DFT results

1. bare Cu(110), reaction Ru(tmm)(CO)3 → Ru(tmm)(CO)2* + CO* (Ru(tmm)(CO)3 = tricarbonyl(trimethylenemethane)ruthenium) at a full inhibitor layer of aniline (bound by aniline → C6H6N* + ½ H2; 3.7 per nm²), 1.08 nm² cell, gas at 10 Pa: transition-state theory on optB88-vdW//r2SCAN+rVV10 (remark: not checked against measurements; from a constrained structure, not a true saddle; the product can fall back, so it assumes a further step that takes 1 s; with estimated vibrations) log10 of the net turnover frequency in s⁻¹ at 150 °C, neglecting competing reactions -11.3, log10 of the net turnover frequency in s⁻¹ at 250 °C, neglecting competing reactions -11.8, log10 of the net turnover frequency in s⁻¹ at 350 °C, neglecting competing reactions -12.1
2. bare noncrystalline HfO$_{2}$, reaction [C2H6N]* + Ru(EtCp)2 → EtCp* + [C2H6N]Ru(EtCp) (Ru(EtCp)2 = bis(ethylcyclopentadienyl)ruthenium) at a full inhibitor layer of (dimethylamino)trimethylsilane (bound by SiMe3(NMe2) → SiC3H9* + C2H6N*; 0.8 per nm²), 1.19 nm² surface unit cell: optB88-vdW//r2SCAN+rVV10 (remark: not checked against measurements; an unconfirmed saddle; one patch of a glass that a learned potential made) transition-state energy relative to the separated reactants 2.30 eV, transition-state energy relative to the adsorbed state 3.60 eV
3. amorphous Si$_{3}$N$_{4}$ with surface densities of 4.3 NH$_{2}$ and 4.3 NH per nm², reaction [C6H5O]* + MoCl5 → Cl* + [C6H5O]MoCl4 at a full inhibitor layer of phenol (bound by phenol → C6H5O* + H*; 1.7 per nm²), less one molecule per cell,, 1.16 nm² slab cell, gas phase at 10 Pa: transition-state theory on rev-vdW-DF2//r2SCAN+rVV10 (remark: not checked against measurements; from a constrained structure, not a true saddle; its edge-sharing tetrahedra may be unusually reactive; its electronic state is in doubt; one patch of a glass that a learned potential made; the slab has a lower form; with estimated vibrations) lg(k/s⁻¹) for the reaction starting from the adsorbed state, 400 °C -3.8
4. clean TiN(100) surface, reaction [C2H6N]* + Mo(CO)6 → [C2H6N]Mo(CO)5* + CO at a full inhibitor layer of bis(dimethylamino)dimethylsilane (bound by SiMe2(NMe2)2 → SiC4H12N* + C2H6N*; 1.1 per nm²), 1.78 nm² slab cell, gas phase at 10 Pa: transition-state theory on rev-vdW-DF2//r2SCAN+rVV10 (remark: not checked against measurements; an unconfirmed saddle; other bonds change too; with estimated vibrations) log10 of the net turnover frequency in s⁻¹ at 150 °C, neglecting competing reactions -23.3, log10 of the net turnover frequency in s⁻¹ at 250 °C, neglecting competing reactions -19.4, log10 of the net turnover frequency in s⁻¹ at 350 °C, neglecting competing reactions -16.7